Computed values

## CuRb2SbCl6 (Fm-3m)
r²SCAN+rVV10 results
net magnetization: 0.00 Bohr magnetons per atom

## Mg3CdS4 (Pmn21)
hybrid DFT (HSE06) results
net magnetization: 0.00 Bohr magnetons per atom

## TcLi2Br6 (P312)
r²SCAN+rVV10 results
net magnetization: 0.00 Bohr magnetons per atom

## MnRb2I6 (P-3m1)
DFT (PBE) results
net magnetization: 0.00 Bohr magnetons per atom

## VRb3O4 (I-42m)
DFT (r2SCAN) results
net magnetization: 0.00 Bohr magnetons per atom

## Bi2Te2Se (P-3m1)
r²SCAN+D4 results
net magnetization: 0.00 Bohr magnetons per atom

## Nb2CrMgO6 (R3)
DFT (r2SCAN) results
net magnetization: 0.00 Bohr magnetons per atom

## SOF2 (Pnma)
r²SCAN+D4 results
net magnetization: 0.00 Bohr magnetons per atom

## Tl3VSe4 (I-43m)
DFT (r2SCAN) results
net magnetization: 0.00 Bohr magnetons per atom

## InTlNa2F6 (Pc)
DFT (r2SCAN) results
net magnetization: 0.00 Bohr magnetons per atom

## Zr2YLuN4 (P4/mmm)
DFT (r2SCAN) results
net magnetization: 0.00 Bohr magnetons per atom

## Ta2AgF12 (P-1)
r²SCAN+rVV10 results
remark: the magnetic order is undecided
net magnetization: 0.07 Bohr magnetons per atom